DFT results

## amorphous SiO2 with 4.1×10¹⁴ OH/cm², reaction O-[C3H9Si]* + Mo(MeCp)(CO)2(NO) → O-Mo(CO)2(NO)* + [C3H9Si]MeCp (Mo(MeCp)(CO)2(NO) = dicarbonyl(methylcyclopentadienyl)(nitrosyl)molybdenum) at a full inhibitor layer of (dimethylamino)trimethylsilane (bound by SiMe3(NMe2) + H* → SiC3H9* + C2H7N; 2.8 per nm²), less one molecule per cell,, 1.45 nm² of surface per supercell
r2SCAN+rVV10 results
remark: an unconfirmed saddle; one patch of a glass that a learned potential made; the slab has a lower form
Bader charge of the reacting O atom at the transition state: -1.65 e
Bader charge of the reacting Si atom at the transition state: 2.89 e
Bader charge of the reacting Mo atom at the transition state: 1.58 e
Bader charge of the reacting C atom at the transition state: -0.39 e

## amorphous HfO2 with 6.7×10¹⁴ OH/cm², reaction HfCl4 → HfCl3* + Cl* at a full inhibitor layer of pivalic acid (bound by tBuCOOH + OH* → C5H9O2* + H2O; 3.3 per nm²), 1.19 nm² of surface per supercell
r2SCAN+rVV10 results
remark: one patch of a glass that a learned potential made
Bader charge of the reacting O atom at the transition state: -1.28 e
Bader charge of the reacting Cl atom at the transition state: -0.74 e

## amorphous Al2O3 with 7.2 OH per nm², reaction O-H* + MoO2Cl2 → O-MoO2Cl* + HCl at a full inhibitor layer of octylphosphonic acid (bound by OctPO3H2 → OctPO3H2*; 4.5 per nm²), 1.11 nm² cell
r2SCAN+rVV10 results
remark: an unconfirmed saddle; one patch of a glass that a learned potential made; the reference layer relaxed to a lower form; the slab has a lower form
Bader charge of the reacting O atom at the transition state: -1.38 e
Bader charge of the reacting H atom at the transition state: 0.46 e
Bader charge of the reacting Mo atom at the transition state: 2.63 e
Bader charge of the reacting Cl atom at the transition state: -0.54 e

## Co native oxide surface model: wurtzite CoO(0001), 5.7 OH/nm², all bridging, reaction O-H* + Hf(NMe2)4 → O-Hf(NMe2)3* + HNMe2 (Hf(NMe2)4 = tetrakis(dimethylamido)hafnium) at a full inhibitor layer of butylphosphonic acid (bound by BuPO3H2 → PC4H10O3* + H*; 2.8 per nm²), 1.40 nm² of surface per supercell
r2SCAN+rVV10 results
remark: a surface atom is drawn up, over an unknown barrier; an unconfirmed saddle; other bonds change too
Bader charge of the reacting O atom at the transition state: -1.31 e
Bader charge of the reacting H atom at the transition state: 0.58 e
Bader charge of the reacting Hf atom at the transition state: 2.49 e
Bader charge of the reacting N atom at the transition state: -1.25 e